{"formula": "ZnSiSb2", "sg": "I-42d", "xc": "Boltzmann equation in r2SCAN+rVV10", "ratio of coherence conductivity κc to total lattice thermal conductivity κL at room temperature (BTE with the r2SCAN functional) [%]": 0.62, "lattice thermal conductivity anisotropy ratio κ_max/κ_min at room temperature (BTE, r2SCAN)": 1.07, "lattice thermal conductivity along the least conductive direction at room temperature (BTE, r2SCAN) [W/(m·K)]": 20.50, "mode-averaged phonon linewidth normalized by frequency at room temperature in r2SCAN with van der Waals corrections [%]": 0.6, "average lattice thermal conductivity at room temperature from the Boltzmann transport equation with r2SCAN [W/(m·K)]": 21.42}